| formula | symmetry | case | functional | remark | result |
|---|---|---|---|---|---|
| YRuO3(001) slab | Pnma | terminated by 2 O over O, from the bulk band edges | HSE | - | ionization energy 5.16 eV |
| NbWTe4 | Cm | - | r2SCAN+rVV10 | - | theoretical Eg (with SOC) 0.00 eV |
| SiP | Cmc21 | - | r2SCAN+rVV10 | - | E_exf per unit area 16.3 meV/Å^2; E_exf 49 meV per atom; ionisation energy of the monolayer 6.06 eV; χ (monolayer) 3.91 eV |
| skutterudite Co2Ge3S3 | R-3 | V(Ge) center, at (0.01, 0.84, 0.34), Wyckoff 18f, defect E_form minimized over allowed chemical potentials | r2SCAN with HSE06 band edges | further charges may be stable | formation energy in the -1 charge state with the Fermi level at the valence band maximum 2.25 eV; formation energy in the -2 charge state with the Fermi level at the valence band maximum 2.36 eV; formation energy in the -3 charge state with the Fermi level at the valence band maximum 3.46 eV; formation energy in the -4 charge state with the Fermi level at the valence band maximum 4.85 eV |
| MnPd6In(112) slab | P4/mmm | terminated by MnPd6In over MnPd6In | r²SCAN | - | work function 4.73 eV |
| InGaAs2 | P-4m2 | O migration by the interstitial mechanism, ordered zinc-blende, charge 0 | r²SCAN | - | 2D migration barrier in the (0 0 1) plane 1.51 eV; upper bound to the energy barrier for migration in three dimensions 2.14 eV |
| Zn3BeTe4 | I-42m | N(Te) center | r2SCAN+rVV10 with HSE06 band edges | - | (1−/0) level relative to the valence band maximum 0.07 eV; (1−/0) level's depth below the conduction band minimum 2.71 eV |
| ordered Mg0.125Zn0.875Se | F-43m | Li(Mg) center | HSE | - | (0/1+) level relative to the valence band maximum 0.10 eV; (0/1+) level's depth below the conduction band minimum 2.39 eV; (1−/0) level relative to the valence band maximum 0.13 eV; (1−/0) level's depth below the conduction band minimum 2.36 eV |
| CdI2-type hafnium(IV) selenide | - | Hf(i) center | r2SCAN+rVV10 with HSE06 band edges | further charges may be stable | unpaired electron number in the q = +4 state 0.00; unpaired electron number in the q = +3 state 1; unpaired electron number in the q = +2 state 0.00 |
| SrLaInO4 | Pca2_1 | V(In) center, in the growth regime where the defect forms most readily | r2SCAN with HSE06 band edges | further charges may be stable | formation energy in the +1 charge state with the Fermi level at the valence band maximum 3.39 eV; formation energy in the 0 charge state with the Fermi level at the valence band maximum 4.51 eV; formation energy in the -1 charge state with the Fermi level at the valence band maximum 5.68 eV; formation energy in the -2 charge state with the Fermi level at the valence band maximum 6.75 eV; formation energy in the -3 charge state with the Fermi level at the valence band maximum 8.27 eV |
| scandium orthotantalate (ScTaO4) | Pnc2 | W(Ta) center | DD-RSH-CAM | further charges may be stable | (0/1+) level relative to the valence band maximum 4.00 eV; (0/1+) level's depth below the conduction band minimum 2.35 eV; (1−/0) level relative to the valence band maximum 4.85 eV; (1−/0) level's depth below the conduction band minimum 1.51 eV; (2−/1−) level relative to the valence band maximum 5.44 eV; (2−/1−) level's depth below the conduction band minimum 0.91 eV |
| La3SiN4F(010) slab | Pnma | terminated by La over N | r²SCAN | - | surface formation energy 0.92 J/m^2 |